Simulation summary

crystal & symmetry & system & functional & heat of formation [eV per atom] & experimental value \\
\hline
cubic As2 O5 & I2$_{1}$3 & - & r²SCAN+U & -1.11 & As2 O5 (amorphous): formation enthalpy = -925 kJ/mol (298.15 K) \\
orthorhombic B4 Ta1 & Cmcm & - & r2SCAN meta-GGA & -0.33 & - \\
monoclinic Ba(OH)$_{2}$·H$_{2}$O & Cm & - & r²SCAN+rVV10 & -1.63 & Ba(OH)2(H2O) (phase not stated): formation enthalpy = -299 kcal/mol (298 K) \\
monoclinic As1 F4 Fe2 La1 & C2/m & - & r²SCAN+U & -2.53 & - \\
monoclinic Lu2 S4 Se1 Zr1 & Cm & - & r2SCAN meta-GGA & -2.06 & - \\
triclinic Au1 P1 S4 & P$\bar{1}$ & - & optB86b-vdW & -0.14 & - \\
orthorhombic Ga5 Os3 Y4 & Amm2 & - & DFT (PBE) & -0.50 & - \\
tetragonal Al1 B2 Ir5 Sc2 & P4/mbm & - & DFT (PBE) & -0.91 & - \\
triclinic Cl4 I2 Pb1 Tc1 & P$\bar{1}$ & - & r²SCAN+rVV10 & -0.88 & - \\
tetragonal In1 Pt2 Sc1 Th1 & P4$_{2}$/mnm & NM calculation & r2SCAN meta-GGA & -1.15 & - \\
orthorhombic Al2 Li1 Ni1 & Cmcm & - & r2SCAN meta-GGA & -0.31 & - \\
cubic Ca3 N1 Si1 & Pm$\bar{3}$m & - & r2SCAN meta-GGA & -0.75 & - \\
trigonal Ba1 Co1 I1 O6 & P312 & - & DFT (PBE) & -1.21 & - \\
monoclinic Cu1 I1 Te2 & P2$_{1}$/c & - & r²SCAN+rVV10 & -0.14 & - \\
Mg3N2 & Pn-3m & - & HSE06 hybrid DFT & -0.35 & Mg3N2 (Ia-3): formation enthalpy = -110.7 kcal/mol (from heat of explosion of lead azide-metal powder mixtures, explosion calorimetry) \\
monoclinic Cu1 Rb1 Ta2 Te5 & P2$_{1}$/m & - & r2SCAN meta-GGA & -0.50 & - \\